Task: estimate the r²SCAN result for Li<sub>2</sub>Pt [P6/mmm].
Answer: D<sub>calc</sub> 8.68 g/cm3, signed distance to the hull of all other phases (positive above) -53 meV atom⁻¹, atomization energy per atom 3.50 eV/atom and DOS at E<sub>F</sub> 0.22 per eV per atom

Q: What does r²SCAN give for BaMg<sub>2</sub>FeH<sub>8</sub> [P-3m1]?
A: The D<sub>calc</sub> is 3.37 g/cm3, the signed distance to the hull of all other phases (positive above) is -28 meV atom⁻¹ and the atomization energy per atom is 2.84 eV/atom.

Q: What does GGA-PBE give for Ba<sub>2</sub>Mn<sub>3</sub>CuSb<sub>4</sub> [I-42d]?
A: The D<sub>calc</sub> is 6.19 g/cm3, the signed distance to the hull of all other phases (positive above) is 60 meV atom⁻¹, the atomization energy per atom is 3.37 eV/atom and the DOS at E<sub>F</sub> is 0.37 per eV per atom.

Task: estimate the r2SCAN+rVV10 result for elpasolite Rb<sub>2</sub>NaCoF<sub>6</sub>.
Answer: D<sub>calc</sub> 4.38 g/cm3 and atomization energy per atom 4.14 eV/atom

Q: What does r²SCAN give for KTaSe<sub>3</sub> [P6<sub>3</sub>mc]?
A: The D<sub>calc</sub> is 5.28 g/cm3, the signed distance to the hull of all other phases (positive above) is -47 meV atom⁻¹ and the DOS at E<sub>F</sub> is 0.077 per eV per atom.

As measured, NaOH (Cmcm) has a density of 2.03 g/cm³.
Q: What does r2SCAN+D3 give for sodium hydroxide [Imm2]?
A: The D<sub>calc</sub> is 2.34 g/cm3 and the signed distance to the hull of all other phases (positive above) is 41 meV atom⁻¹.

Task: estimate the r²SCAN result for GaVO4 [I-4].
Answer: D<sub>calc</sub> 2.63 g/cm3, signed distance to the hull of all other phases (positive above) 37 meV atom⁻¹ and atomization energy per atom 5.44 eV/atom

Task: estimate the r²SCAN result for LiScGe<sub>2</sub>O<sub>6</sub> [R-3].
Answer: D<sub>calc</sub> 4.82 g/cm3 and atomization energy per atom 5.39 eV/atom

Task: estimate the r2SCAN+rVV10 result for CsTlF<sub>2</sub> [C2/c].
Answer: D<sub>calc</sub> 6.57 g/cm3, signed distance to the hull of all other phases (positive above) 5 meV atom⁻¹ and atomization energy per atom 3.63 eV/atom

Q: What does GGA-PBE give for Li<sub>2</sub>TaNbO<sub>6</sub> [R3]?
A: The D<sub>calc</sub> is 5.53 g/cm3, the signed distance to the hull of all other phases (positive above) is 29 meV atom⁻¹ and the atomization energy per atom is 6.32 eV/atom.

Task: estimate the r2SCAN+rVV10 result for Tl2AgCuF6 [Fm-3m].
Answer: D<sub>calc</sub> 7.74 g/cm3, signed distance to the hull of all other phases (positive above) 12 meV atom⁻¹ and atomization energy per atom 3.54 eV/atom

Experiment gives Sc2Se3 (Fddd) a density of 4.55 g/cm³ (Sc2S3 type, orthorhombic, 298 K) and a cohesive energy of 4.91 eV per atom (heats of formation).
Q: What does r2SCAN+rVV10 give for scandium(III) selenide [Fddd]?
A: The D<sub>calc</sub> is 4.55 g/cm3, the signed distance to the hull of all other phases (positive above) is -99 meV atom⁻¹ and the atomization energy per atom is 5.28 eV/atom.

Q: What does r2SCAN+U give for Sr<sub>4</sub>Mn<sub>3</sub>O<sub>9</sub> [P-6]?
A: The D<sub>calc</sub> is 4.96 g/cm3 and the signed distance to the hull of all other phases (positive above) is 78 meV atom⁻¹.

Task: estimate the r²SCAN result for Re<sub>2</sub>FeB<sub>2</sub> [Immm] (spin-restricted).
Answer: D<sub>calc</sub> 15.21 g/cm3, atomization energy per atom 6.60 eV/atom and DOS at E<sub>F</sub> 0.685 per eV per atom

Task: estimate the r2SCAN+U result for BiFeO<sub>4</sub> [P2<sub>1</sub>2<sub>1</sub>2].
Answer: D<sub>calc</sub> 7.65 g/cm3 and signed distance to the hull of all other phases (positive above) 49 meV atom⁻¹

Q: What does rev-vdW-DF2 give for PtGeI<sub>4</sub>Br<sub>2</sub> [P1]?
A: The D<sub>calc</sub> is 5.84 g/cm3.

Q: What does r²SCAN give for CeOsB4 [Cmmm]?
A: The D<sub>calc</sub> is 9.79 g/cm3, the signed distance to the hull of all other phases (positive above) is 3 meV atom⁻¹, the atomization energy per atom is 6.73 eV/atom and the DOS at E<sub>F</sub> is 0.40 per eV per atom.

Task: estimate the r2SCAN+rVV10 result for Mn<sub>2</sub>CrTe<sub>3</sub> [P6<sub>3</sub>22].
Answer: D<sub>calc</sub> 6.34 g/cm3, atomization energy per atom 3.50 eV/atom and DOS at E<sub>F</sub> 0.23 per eV per atom

Q: What does r²SCAN give for Ca2Y2BeN4 [I4/mmm]?
A: The D<sub>calc</sub> is 4.12 g/cm3, the signed distance to the hull of all other phases (positive above) is 10 meV atom⁻¹ and the atomization energy per atom is 5.43 eV/atom.

Task: estimate the r²SCAN result for ThMn<sub>3</sub>Al<sub>2</sub> [P6/mmm].
Answer: D<sub>calc</sub> 6.82 g/cm3, atomization energy per atom 4.05 eV/atom and DOS at E<sub>F</sub> 0.767 per eV per atom

Task: estimate the r²SCAN result for Ba<sub>2</sub>ZrReO<sub>6</sub> [P4/mmm].
Answer: D<sub>calc</sub> 7.67 g/cm3 and atomization energy per atom 6.38 eV/atom

Q: What does r²SCAN give for LiLuIn<sub>2</sub> [Fm-3m]?
A: The D<sub>calc</sub> is 7.57 g/cm3, the signed distance to the hull of all other phases (positive above) is 16 meV atom⁻¹, the atomization energy per atom is 3.10 eV/atom and the DOS at E<sub>F</sub> is 0.25 per eV per atom.

Q: What does r²SCAN give for LuMg2TaO6 [R3]?
A: The D<sub>calc</sub> is 7.27 g/cm3, the signed distance to the hull of all other phases (positive above) is 37 meV atom⁻¹ and the atomization energy per atom is 6.54 eV/atom.

In experiments on EuNi2P2 (I4/mmm), the density is 7.49 g/cm³ (ThCr2Si2 type, X-ray density, X-ray diffraction).
Task: estimate the GGA-PBE result for EuNi<sub>2</sub>P<sub>2</sub> [I4/mmm].
Answer: D<sub>calc</sub> 7.44 g/cm3, signed distance to the hull of all other phases (positive above) -41 meV atom⁻¹, atomization energy per atom 4.62 eV/atom and DOS at E<sub>F</sub> 0.69 per eV per atom

Experiment gives PbFe2(AsO4)2(OH)2 (carminite, Cccm) a density of 5.46 g/cm³ (X-ray cell).
Task: estimate the r²SCAN result for PbFe<sub>2</sub>(AsO<sub>4</sub>)<sub>2</sub>(OH)<sub>2</sub> [C2/m].
Answer: D<sub>calc</sub> 5.32 g/cm3, signed distance to the hull of all other phases (positive above) 13 meV atom⁻¹ and atomization energy per atom 4.40 eV/atom

Q: What does r2SCAN+rVV10 give for CrSI [Pmmn]?
A: The D<sub>calc</sub> is 4.56 g/cm3, the signed distance to the hull of all other phases (positive above) is 11 meV atom⁻¹ and the atomization energy per atom is 3.62 eV/atom.

Task: estimate the r2SCAN+rVV10 result for CsFeZnP2 [P21/c].
Answer: D<sub>calc</sub> 4.61 g/cm3, signed distance to the hull of all other phases (positive above) 28 meV atom⁻¹ and atomization energy per atom 3.39 eV/atom

When BaSe (Fm-3m) is measured, the cohesive energy is 186 kcal/mol, or 4.03 eV per atom (six-coordinate structure). When BaSe (cubic, Fm-3m) is measured, the density is 5.02 g/cm³ (298 K).
Task: estimate the r2SCAN+rVV10 result for barium selenide [P6<sub>3</sub>/mmc].
Answer: D<sub>calc</sub> 4.10 g/cm3, signed distance to the hull of all other phases (positive above) 180 meV atom⁻¹ and atomization energy per atom 4.68 eV/atom

Q: What does r²SCAN give for palmierite-type strontium orthovanadate?
A: The D<sub>calc</sub> is 4.48 g/cm3, the signed distance to the hull of all other phases (positive above) is -101 meV atom⁻¹ and the atomization energy per atom is 6.01 eV/atom.

Q: What does r²SCAN give for Co2TiGa [Fm-3m]?
A: The D<sub>calc</sub> is 7.94 g/cm3, the atomization energy per atom is 4.75 eV/atom and the DOS at E<sub>F</sub> is 0.257 per eV per atom.

Q: What does r2SCAN+rVV10 give for CdPoO<sub>3</sub> [Cc]?
A: The D<sub>calc</sub> is 8.30 g/cm3 and the atomization energy per atom is 3.67 eV/atom.

Q: What does r²SCAN give for K2FeGeTe4 [I-42m]?
A: The D<sub>calc</sub> is 4.53 g/cm3, the signed distance to the hull of all other phases (positive above) is 26 meV atom⁻¹ and the atomization energy per atom is 3.00 eV/atom.